Calculated properties

r2SCAN predicts that Y diffusing by the vacancy mechanism in TaB$_{2}$ (space group P6/mmm) (substituting for Ta, as a complex with a vacant Ta site) (remark: not checked against measurements; the ideal crystal is unstable in this method) has an impurity–vacancy binding energy (positive if attractive) of 0.01 eV. PBEsol on r²SCAN geometries predicts that Au diffusing by the vacancy mechanism in WC (space group P$\bar{6}$m2) (substituting for W, as a complex with a vacant W site) (remark: not checked against measurements) has an impurity–vacancy binding energy (positive if attractive) of 1.18 eV. optB86b-vdW on r²SCAN geometries predicts that Re diffusing by the vacancy mechanism in IrSi (space group Pnma) (Ir-substitutional, in a pair with V_Ir, axes chosen so that c > a > b) (remark: not checked against measurements) has an impurity–vacancy binding energy (positive if attractive) of 0.09 eV. optB86b-vdW on r²SCAN geometries gives Mn migration by the vacancy mechanism in ZrB2 (space group P6/mmm) (on Zr's site, paired with a vacancy of Zr) (remark: not checked against measurements; may not be converged with the cell's size) an impurity–vacancy binding energy (positive if attractive) of 0.02 eV. optB86b-vdW on r²SCAN geometries gives Cd diffusing by the vacancy mechanism in Ni$_{2}$Si (space group Pnma) (Ni-substitutional, in a pair with V_Ni, axes chosen so that c > a > b) (remark: not checked against measurements) an impurity–vacancy binding energy (positive if attractive) of 0.33 eV. PBEsol on r²SCAN geometries predicts that Ga diffusing by the vacancy mechanism in NbB$_{2}$ (space group P6/mmm) (substituting for Nb, as a complex with a vacant Nb site) (remark: not checked against measurements) has an impurity–vacancy binding energy (positive if attractive) of 0.27 eV. r2SCAN gives La diffusing by the vacancy mechanism in VN (space group P$\bar{6}$m2) (V-site substitutional–vacancy pair, vacancy also on the V site) (remark: not checked against measurements; a structure wasn't relaxed in its final electronic state) an impurity–vacancy binding energy (positive if attractive) of 2.38 eV. RPBE on r²SCAN geometries predicts that Zn diffusing by the vacancy mechanism in V$_{2}$N (space group P$\bar{3}$1m) (V-site substitutional–vacancy pair, vacancy also on the V site) (remark: not checked against measurements; a structure wasn't relaxed in its final electronic state) has an impurity–vacancy binding energy (positive if attractive) of 0.17 eV. optB86b-vdW on r²SCAN geometries gives Ge migration by the vacancy mechanism in IrAl (space group Pm-3m) (on Ir's site, paired with a vacancy of Ir) (remark: not checked against measurements) an impurity–vacancy binding energy (positive if attractive) of 0.03 eV. r2SCAN predicts that Cd diffusing by the vacancy mechanism in ZrSi$_{2}$ (space group Cmcm) (replacing Si, paired with a vacancy on the Si sublattice, axis lengths c < a < b) (remark: not checked against measurements) has an impurity–vacancy binding energy (positive if attractive) of -0.15 eV. optB86b-vdW on r²SCAN geometries gives vanadium diffusing by the vacancy mechanism in AlSc (space group Pm$\bar{3}$m) (substituting for Sc, as a complex with a vacant Sc site) (remark: not checked against measurements) an impurity–vacancy binding energy (positive if attractive) of 0.18 eV. r2SCAN gives Rh diffusing by the vacancy mechanism in ZrN (space group Fm$\bar{3}$m) (substituting for N, as a complex with a vacant N site) (remark: not checked against measurements) an impurity–vacancy binding energy (positive if attractive) of 0.02 eV. RPBE on r²SCAN geometries predicts that Bi diffusing by the vacancy mechanism in TiB$_{2}$ (space group P6/mmm) (substituting for Ti, as a complex with a vacant Ti site) (remark: not checked against measurements; may not be converged with the cell's size) has an impurity–vacancy binding energy (positive if attractive) of 0.74 eV. r2SCAN predicts that Ca diffusing by the vacancy mechanism in Pd$_{2}$Si (space group P$\bar{6}$2m) (substituting for Pd, as a complex with a vacant Pd site) (remark: not checked against measurements; the host rearranges differently round the pair and the lone vacancy) has an impurity–vacancy binding energy (positive if attractive) of 0.33 eV. RPBE on r²SCAN geometries gives Cu diffusing by the vacancy mechanism in RuSi (space group Pm$\bar{3}$m) (substituting for Ru, as a complex with a vacant Ru site) (remark: not checked against measurements) an impurity–vacancy binding energy (positive if attractive) of 0.07 eV. r2SCAN predicts that In migration by the vacancy mechanism in NbN (space group P-6m2) (on Nb's site, paired with a vacancy of Nb) (remark: not checked against measurements) has an impurity–vacancy binding energy (positive if attractive) of 0.58 eV. RPBE on r²SCAN geometries gives Cr diffusing by the vacancy mechanism in MoSi$_{2}$ (space group I4/mmm) (substituting for Mo, as a complex with a vacant Mo site) (remark: not checked against measurements; may not be converged with the cell's size) an impurity–vacancy binding energy (positive if attractive) of 0.03 eV. r2SCAN predicts that Ta diffusing by the vacancy mechanism in TiRu (space group Pm$\bar{3}$m) (from substitutional Ta on the Ru sublattice plus an Ru vacancy, the most stable pair having Ta on an Ti site) (remark: not checked against measurements; the host rearranges differently round the pair and the lone vacancy) has an impurity–vacancy binding energy (positive if attractive) of -0.08 eV. RPBE on r²SCAN geometries gives Rh diffusing by the vacancy mechanism in Ti$_{5}$Si$_{3}$ (space group P6$_{3}$/mcm) (substituting for Ti, as a complex with a vacant Ti site) (remark: not checked against measurements) an impurity–vacancy binding energy (positive if attractive) of 0.27 eV. r2SCAN gives Cd diffusing by the vacancy mechanism in Ni$_{3}$Si (space group Pm$\bar{3}$m) (substituting for Ni, as a complex with a vacant Ni site) (remark: not checked against measurements) an impurity–vacancy binding energy (positive if attractive) of 0.48 eV. r2SCAN gives Sb diffusing by the vacancy mechanism in AlNi (space group Pm$\bar{3}$m) (substituting for Al, as a complex with a vacant Al site) (remark: not checked against measurements; in the lowest pair an atom of Ni has filled the Al vacancy and left its own site empty) an impurity–vacancy binding energy (positive if attractive) of 0.71 eV. RPBE on r²SCAN geometries predicts that In diffusing by the vacancy mechanism in TiSi$_{2}$ (space group Cmcm) (replacing silicon, paired with a silicon vacancy, with a < c < b) (remark: not checked against measurements) has an impurity–vacancy binding energy (positive if attractive) of 0.16 eV. RPBE on r²SCAN geometries predicts that Ru diffusing by the vacancy mechanism in Al$_{3}$Ni$_{2}$ (space group P$\bar{3}$m1) (substituting for Ni, as a complex with a vacant Ni site) (remark: not checked against measurements) has an impurity–vacancy binding energy (positive if attractive) of 0.09 eV. PBEsol on r²SCAN geometries predicts that Na migration by the vacancy mechanism in Ti2AlN (space group P63/mmc) (on Al's site, paired with a vacancy of Al) (remark: not checked against measurements) has an impurity–vacancy binding energy (positive if attractive) of -0.03 eV. optB86b-vdW on r²SCAN geometries gives Fe diffusing by the vacancy mechanism in MoC (space group P$\bar{6}$m2) (substituting for C, as a complex with a vacant C site) (remark: not checked against measurements) an impurity–vacancy binding energy (positive if attractive) of 0.35 eV. RPBE on r²SCAN geometries predicts that Ir diffusing by the vacancy mechanism in MoP (space group P$\bar{6}$m2) (substituting for Mo, as a complex with a vacant Mo site) (remark: not checked against measurements; a structure wasn't relaxed in its final electronic state) has an impurity–vacancy binding energy (positive if attractive) of 0.30 eV. r2SCAN gives Y diffusing by the vacancy mechanism in AlMo$_{3}$ (space group Pm$\bar{3}$n) (substituting for Mo, as a complex with a vacant Mo site) (remark: not checked against measurements) an impurity–vacancy binding energy (positive if attractive) of 1.75 eV. optB86b-vdW on r²SCAN geometries gives Sc migration by the vacancy mechanism in Ti2N (space group P42/mnm) (on Ti's site, paired with a vacancy of Ti) (remark: not checked against measurements) an impurity–vacancy binding energy (positive if attractive) of 0.07 eV. optB86b-vdW on r²SCAN geometries gives Ni diffusing by the vacancy mechanism in AlTa$_{2}$C (space group P6$_{3}$/mmc) (substituting for Al, as a complex with a vacant Al site) (remark: not checked against measurements) an impurity–vacancy binding energy (positive if attractive) of -0.14 eV.